DFT results

Si₂Ge₃C (Imm2) was studied in DFT-r2SCAN, where its transverse speed of sound in a polycrystal equals 4.199 km/s and its elastic Debye temperature equals 527.7 K.

Within DFT-r2SCAN, ZrF4 (Fdd2) is found to have a static dielectric constant of 9.4.

PtTeSe (P3m1) was studied in DFT-PBEsol (remark: doubtful: it relaxed to a cell whose proportions differ from the given one's by over 8%), where its volume equals 21.8 Å³/atom.

Within DFT-PBEsol, Mg2STe (I-42d) (at 3 GPa) (remark: without LO-TO splitting) is found to have a highest zone-center phonon frequency of 371 cm-1.

Within r²SCAN+D3(BJ)-ATM, BiSc₃S₂Te₄ (R3m) is found to have a hole mass (harmonic mean over directions) of 0.319 m_e.

Na2CuAs (Cmcm) was studied in B1WC, where its volume equals 20.7 Å³/atom.

Within DFT-r2SCAN, AgCu2PS4 (Pmn21) (+0.8% uniaxial strain along [010]) is found to have an energy relative to the unstrained cell of 0.267 meV/atom and a uniaxial stress, positive in tension of 0.592 GPa.

Within DFT-HSE06, Fr₂ScInI₆ (Fm-3m) is found to have a calculated smallest direct gap of 2.904 eV.

BaMgIn₂Ge (Imm2) was studied in HSE12s, where its density of states within about 0.2 eV of the Fermi level equals 0.264 states/eV per atom.

Within DFT-r2SCAN, NaI₂ (C2/m) is found to have a lowest optical phonon at the zone centre (negative if imaginary) of 27.22 cm⁻¹, a mean electronic relative permittivity of 4.324 and a long-wavelength refractive index (mean over directions) of 2.079.

Within r²SCAN+rVV10+SOC, VWS₂Te₂ (P3m1) is found to have a density of states within about 0.2 eV of the Fermi level of 0.188 states/eV per atom, a largest spin moment on one atom of 1.069 μB and a largest orbital moment on one atom, in size of 0.015 μB.

Within PET-MAD-S 1.6 (machine-learned potential), Ba2SrHf2O7 (I4/mmm) is found to have a lowest optical phonon at the zone centre (negative if imaginary) of 36.07 cm⁻¹.